With r²SCAN, we obtain for an O vacancy near the interface of SiO2 on Si(001) (model 3) (0.4 Å into the amorphous SiO2 from interface 1, at a site bonded to 2 Si, Fermi level at the VBM of Si, against O2 molecules) (remark: one site in one model; not checked against measurements) an E_form(q = +2) of 7.75 eV, an E_form(q = +1) of 7.75 eV and an E_form(q = 0) of 5.07 eV. With TASK, we obtain for O interstitial defect in the vicinity of the monoclinic HfO2(001)/a-SiO2 interface (2.1 Å into the monoclinic HfO2 from interface 1, bonded to 1 O at charge +2, bonded to 1 Hf + 2 Si at charge -2) (remark: one site in one model; a metastable level in HSE06; includes a wider rearrangement of the stack; the defect moves or rebonds away from this site; its depth differs with its charge; the same calculation in HSE06 missed its lab check) a (+2/+1) charge transition level above the VBM of monoclinic HfO2 of 3.00 eV. With RPBE//rev-vdW-DF2, we obtain for HCHO(a) → HCO(a) + H(a) on Ru(0001) precovered with 1.3 2,4-dimethylpentadienyl/nm² (1.59 nm² cell, dmpd: 2,4-dimethylpentadienyl) an Ea from the adsorbed reactant of 0.26 eV. Calculations on an F atom (bonded to Si; 1.6 Å above the adsorbate-free surface's top heavy atom) of intact adsorbed SiF4 on silicon (100) surface (2×1) whose dimers each carry one hydrogen atom and one NH2 group, with all the groups on the same side of the row (adsorbate coverage of 0.85 per nm²) with PBEsol ΔSCF on r²SCAN+rVV10 geometries (remark: not checked against measurements) yield a F 1s binding energy minus that of F bonded to Si in gaseous SiF4 of -4.43 eV. With r²SCAN, we obtain for InAs in F-43m (under a constant hydrostatic pressure of 4 GPa, in tension along [100], other stresses relaxed, stress and strain counted from the hydrostatic state) a ΔH at tensile strain ε = 15% of 108.6 meV atom⁻¹, a ΔH at tensile strain ε = 17.5% of 149.3 meV atom⁻¹ and a ΔH at tensile strain ε = 20% of 196.1 meV atom⁻¹. Calculations on the Ca-Hf pair (Ca_Al–Hf_Al) in corundum (Al2O3) (charge state +1, total spin 1/2, approximate point group C1) with PBEsol on HSE06 geometries yield a total net spin on aluminum atoms of -0.01 electrons, a total net spin on calcium atoms of 0.02 electrons, a total net spin on hafnium atoms of 0.00 electrons and a total net spin on oxygen atoms of 0.99 electrons. With LC-ωPBE-D3(BJ)/SMD//B3LYP-D4, we obtain for the aqueous cleavage of the Si-O bond of SiH(CH3)2-OSiH3 (a cluster model of a silylated oxide or low-k film) by H3PO4 (3 extra explicit H2O, [etchant] = 1 M, direct route, no adduct) (remark: this method missed its lab check) a free energy of activation ΔG_act (25 °C, max. rise from reactants or any prior minimum) of 86.6 kJ mol⁻¹ and a log10 of the Eyring rate constant per bond (s⁻¹) at 25 °C and 1 M etchant of -2.4. Calculations on an O atom (bonded to 2 In and 2 Ga; 2.85 Å from the defect) at an O vacancy (charge +2; the missing O was bonded to 3 In and 1 Ga; nearest metals In at 2.4 Å, In at 2.4 Å, Ga at 2.5 Å, In at 2.6 Å and Ga at 3.1 Å) in amorphous In-Ga-O with In:Ga = 1:1 with LAK on r²SCAN geometries (remark: such values missed their lab check; a learned potential made the glass; includes a lasting rearrangement of the glass) yield a ¹⁷O NMR quadrupolar coupling parameter C_Q of 1.78 MHz. Calculations on Li on Al's site next to a vacancy of N in wurtzite AlN in P63mc (charge 0, spin 1/2, about Cs symmetry, nucleus: Al with 3 N at 1.84 to 1.85 Å, with the most spin, mean of 2 alike) with HSE06 (remark: the isotropic part lacks core polarization) yield an a_iso(²⁷Al) of 88.7 MHz and an axial part b of the aluminum-27 hyperfine interaction (A∥ = A_iso + 2b) of 15.5 MHz. With harmonic transition-state theory on r²SCAN+rVV10//rev-vdW-DF2, we obtain for the reaction Hf(N(CH3)2)Cp(NH)* → Hf(N(CH3)2)(Cp)* + NH* on Hf/N-terminated HfN(100) (remark: the same calculation in rev-vdW-DF2 missed its lab check on barriers) a base-10 logarithm of the forward reaction rate constant in s⁻¹ at 200 °C of -8.6, a base-10 logarithm of the forward reaction rate constant in s⁻¹ at 300 °C of -4.8, a base-10 logarithm of the forward reaction rate constant in s⁻¹ at 400 °C of -2.2 and a lg(k_rev/s⁻¹) at 300 °C, site-normalised, unit coverages of 8.1. Calculations on an O atom (bonded to 2 Si at 1.64 to 1.75 Å and 1 Ti at 2.18 Å; 3.3 Å from the defect's centre; 2.1 Å into the amorphous SiO2 from the electrode's outer plane) at F on O's site (2.0 Å into the amorphous SiO2 from the electrode's outer plane) in a stack of amorphous SiO2 film with TiN(001) top and bottom electrodes and 1.7 × 10¹⁴ cm⁻² of extra oxygen with PBEsol ΔSCF on r²SCAN geometries (remark: atoms' shifts narrowly missed their lab check; one small model of the interface) yield a ΔEB(O 1s) relative to the same atom in the defect-free system of -0.75 eV, an O 1s ΔBE, initial-state part (with defect minus without, same atom) of -0.42 eV and a ΔEB^final(O 1s), screening term only, vs. the same atom without the defect of -0.33 eV. Calculations on the band of the O-H stretch of weakly hydrogen-bonded OH bonded to Si (the higher in wavenumber of 2 such; 2 modes per cell) at the reacting site before the step Zr-O-H* + HfCl4 → Zr-O-HfCl3* + HCl (earlier: ZrCl4 binds at O-H and loses Cl as HCl, then H2O replaces the grafted group's Cl with OH, releasing HCl (three times)) on α-cristobalite SiO2(101) with 4.9 single silanols per nm² (1.6 nm² cell) with r²SCAN+rVV10 (remark: such values missed their lab check in r2SCAN+rVV10) yield a mean harmonic wavenumber weighted by IR intensity of 3762 cm^-1 and a harmonic freq. (deuterated, H → D) of 2740 cm^-1. With LC-ωPBE-D3(BJ)/SMD//B3LYP-D4, we obtain for the Y–O scission reaction between H3PO4 and a water-solvated yttrium silicate cluster (Y(OH)2(H2O)-OSi(OH)3) (3 additional explicit water molecules, 1 M etchant, pathway in which the metal first binds the incoming group) (remark: this method missed its lab check; includes the metal's uptake of water; the metal may hold too few waters; forms with a further bridge, which can be much lower, were left out) a Gibbs free energy of the product complex relative to the separated reactants at 25 °C of -124.8 kJ mol⁻¹. With r²SCAN, we obtain for amorphous indium antimony oxide (In:Sb = 5:1 in atomic ratio) with interstitial hydrogen (-1 charge, hydroxyl H on an O linked to In at 2.19, 2.23, 2.34 Å, next O at 1.35 Å from H) (remark: a learned potential made the glass; this method's wavenumbers just missed their lab check) an O-H stretching mode frequency (harmonic) of 2349 cm^-1, an O-H bond length of 1.035 Å and a Bader charge on H of 0.63 e. Calculations on B on Ga's site next to F on N's site in wurtzite GaN in P63mc (charge +1, spin 1/2, about C1 symmetry, nucleus: Ga with 3 N at 1.91 to 1.92 Å and 1 F at 1.97 Å, 3.33 Å from the atom with the most spin) with HSE06 (remark: this charge is never the stable one; the isotropic part lacks core polarization) yield a smallest-magnitude principal value of the ⁶⁹Ga hyperfine tensor of 80.3 MHz, a ⁶⁹Ga A-tensor eigenvalue of intermediate magnitude of 81.5 MHz and a gallium-69 hyperfine parameter along the principal axis of strongest coupling of 110 MHz. With HSE06, we obtain for the Al-Al pair (Al_Hf–Al_Hf) in monoclinic HfO2 in P2_1/c (spin magnetic moments of 0 and 1 μB in charge states 0 and -1, respectively, metastable in charge state -1) (remark: a lower electronic state was found; one charge is never the lowest (negative U); from an extrapolated curve; such barriers missed their lab check, and real ones can be far lower) a classical barrier to electron trapping by the defect in charge state 0, from configuration-coordinate curves of 0.06 eV and a Marcus barrier for electron capture in charge state 0 of 0.00 eV.